Formula, Symmetry, Case, Theory, Remark, Result
tetragonal BaZnAsF, #129, -, r²SCAN, -, V/N 21 Å³ per atom
SrLaFe2O6, P4/mmm, spins alternating (001) planes, GGA-PBE, -, total magnetic moment per atom 0.0 μB per atom
trigonal NaVSeO4, #164, -, PBE+U, -, a 5.943 angstrom; unit-cell parameter c 6.319 angstrom
monoclinic Pd2Au3Ag, #12, +0.5% biaxial strain in the (001) plane, vdW-DF2, -, V/N 20 Å³ per atom
trigonal MnPdTe2, #164, -1.5% uniaxial strain along [0001], SevenNet-0 (machine-learned potential), -, strain energy 0.872 meV atom⁻¹; uniaxial stress (tension positive) -0.813 GPa
monoclinic Hf2TiNiSi4, #6, -, GGA-PBE, -, V/N 15 Å³ per atom
tetragonal AgIn3, #139, "+2% biaxial strain in the (001) plane, other dimensions held", GGA-PBEsol, -, D(E) averaged from about 0.2 eV below to about 0.2 eV above EF 0.416 states/eV per atom; mean Fermi speed 12.60 10⁵ m/s; strain energy 5.695 meV atom⁻¹; average in-plane stress (tensile positive) 2.382 GPa
InGaSSe, P-6m2, -, PBE+D3(BJ), -, V/N 25 Å³ per atom
orthorhombic InSnBr3, #62, -, GGA-PBE, -, computed electronic band gap 1.8 eV
orthorhombic cobalt monosilicide, #62, -, GGA-PBEsol, -, V/N 11 Å³ per atom
tetragonal ordered InTe0.6S0.4, #139, -4.5% uniaxial strain along [100], PET-MAD-S 1.6 (machine-learned potential), -, strain energy 9.822 meV atom⁻¹; uniaxial stress (tension positive) -2.543 GPa
orthorhombic scandium tantalate, #65, -, SevenNet-0 (machine-learned potential), -, incompressibility 178 GPa
tetragonal Co2ZrSi2, #139, -, GGA-PBE, -, a 3.743 angstrom; unit-cell parameter c 9.666 angstrom; density ρ 6.507 g/cm^3; ⟨dNN⟩ 2.374 angstrom
rhombohedral yttrium(III) oxide, #167, -2.4% biaxial strain in the (11-20) plane, r²SCAN, doubtful, hole effective mass (harmonic mean over directions) 1.737 m_e
tungsten telluride, -, "atomically thin sheet, +1% biaxial strain in its plane", HSE06@PBE, -, E_vac − E_CBM 3.3 eV
trigonal InBNSb, #156, "+2.4% biaxial strain in the (0001) plane, other dimensions held", r²SCAN, -, lowest ω_opt(Γ) (< 0 if imaginary) 64.84 cm⁻¹